Simulation summary

crystal  symmetry  case  method  result  experiment
tetragonal ZnPdPtSc  I-4m2, no. 119  -  MACE-MPA-0 (machine-learned potential)  elastic constant C44 76.70 GPa; Poisson's ratio (Hill average) 0.339; longitudinal speed of sound in a polycrystal 4.454 km/s; transverse speed of sound in a polycrystal 2.198 km/s; elastic Debye temperature 290.8 K  -
trigonal AuCuNi4  P-3m1, no. 164  1/1 SL  EAM (force field)  elastic constant C44 41.67 GPa; Poisson's ratio (Hill average) 0.347; longitudinal speed of sound in a polycrystal 4.218 km/s; transverse speed of sound in a polycrystal 2.039 km/s; elastic Debye temperature 295.3 K  -
tetragonal AgPd2Fe  P4/mmm, no. 123  -  EAM (force field)  elastic constant C44 62.45 GPa; highest zone-centre vibration of the computed cell 240.9 cm⁻¹; Poisson's ratio (Hill average) 0.365; longitudinal speed of sound in a polycrystal 4.462 km/s; transverse speed of sound in a polycrystal 2.057 km/s; elastic Debye temperature 282.6 K  -
ZnCN2  R-3m  -  rVV10  elastic constant C44 11.45 GPa; highest zone-centre vibration of the computed cell 1993 cm⁻¹; Poisson's ratio (Hill average) 0.371  -
BaSrZn2Si2  P4mm  -  PET-OMAD-S (machine-learned potential)  elastic constant C44 26.54 GPa; highest zone-centre vibration of the computed cell 254.2 cm⁻¹; Poisson's ratio (Hill average) 0.241; longitudinal speed of sound in a polycrystal 3.957 km/s; transverse speed of sound in a polycrystal 2.312 km/s; elastic Debye temperature 266.6 K  -
tetragonal LaCaTeSe  P4/mmm, no. 123  1/1 SL  PET-OMAD-S (machine-learned potential)  elastic constant C44 11.78 GPa; highest zone-centre vibration of the computed cell 213.6 cm⁻¹; Poisson's ratio (Hill average) 0.307; longitudinal speed of sound in a polycrystal 4.098 km/s; transverse speed of sound in a polycrystal 2.161 km/s; elastic Debye temperature 232.8 K  -
Ni2Sn2Al  P-3m1  -  PET-OMat-S (machine-learned potential)  elastic constant C44 20.95 GPa; highest zone-centre vibration of the computed cell 259.7 cm⁻¹; Poisson's ratio (Hill average) 0.361; longitudinal speed of sound in a polycrystal 4.042 km/s; transverse speed of sound in a polycrystal 1.886 km/s; elastic Debye temperature 245.1 K  -
tetragonal Ni3W  P4/mmm, no. 123  -  PET-OMat-S (machine-learned potential)  elastic constant C44 137.0 GPa; highest zone-centre vibration of the computed cell 259.4 cm⁻¹; Poisson's ratio (Hill average) 0.326; longitudinal speed of sound in a polycrystal 5.126 km/s; transverse speed of sound in a polycrystal 2.603 km/s; elastic Debye temperature 377.9 K  -
hexagonal SnNiGd  P6_3/mmc, no. 194  -  PET-OMat-S (machine-learned potential)  elastic constant C44 47.74 GPa; highest zone-centre vibration of the computed cell 194.8 cm⁻¹; Poisson's ratio (Hill average) 0.304; longitudinal speed of sound in a polycrystal 3.754 km/s; transverse speed of sound in a polycrystal 1.991 km/s; elastic Debye temperature 239.2 K  -
AgGaSe2  P-4m2  -  SevenNet-0+D3(BJ) (machine-learned potential)  elastic constant C44 9.60 GPa; Poisson's ratio (Hill average) 0.410; longitudinal speed of sound in a polycrystal 3.420 km/s; transverse speed of sound in a polycrystal 1.334 km/s; elastic Debye temperature 154.9 K  AgGaSe2 (chalcopyrite, I-42d): Debye temperature = 156 K
Co4PtNi  P6/mmm  -  PET-OMat-S (machine-learned potential)  elastic constant C44 38.52 GPa; Poisson's ratio (Hill average) 0.333; longitudinal speed of sound in a polycrystal 5.024 km/s; transverse speed of sound in a polycrystal 2.515 km/s; elastic Debye temperature 368.0 K  -
tetragonal AgK2F5  P4/mmm, no. 123  -  PET-MAD-S 1.6 (machine-learned potential)  elastic constant C44 0.56 GPa; highest zone-centre vibration of the computed cell 548.6 cm⁻¹; Poisson's ratio (Hill average) 0.414  -
CuAu-ordered copper indium disulfide  -  -  LDA  elastic constant C44 37.52 GPa; Poisson's ratio (Hill average) 0.348; longitudinal speed of sound in a polycrystal 4.920 km/s; transverse speed of sound in a polycrystal 2.378 km/s; elastic Debye temperature 291.7 K  CuInS2 (roquesite, I-42d): Debye temperature = 273 K (extrapolated to 0 K)
tetragonal SrCsSb  P4/nmm, no. 129  -  PET-OMAD-S (machine-learned potential)  elastic constant C44 3.75 GPa; Poisson's ratio (Hill average) 0.316; longitudinal speed of sound in a polycrystal 2.454 km/s; transverse speed of sound in a polycrystal 1.272 km/s; elastic Debye temperature 118.2 K  -
hexagonal CdFrAs  P-6m2, no. 187  -  PET-MAD-S 1.6 (machine-learned potential)  elastic constant C44 9.15 GPa; highest zone-centre vibration of the computed cell 183.7 cm⁻¹; Poisson's ratio (Hill average) 0.279; longitudinal speed of sound in a polycrystal 2.693 km/s; transverse speed of sound in a polycrystal 1.492 km/s; elastic Debye temperature 149.4 K  -
rhombohedral BiInTe2  R-3m, no. 166  -  BLYP  elastic constant C44 15.39 GPa; Poisson's ratio (Hill average) 0.218; longitudinal speed of sound in a polycrystal 2.548 km/s; transverse speed of sound in a polycrystal 1.529 km/s; elastic Debye temperature 148.7 K  -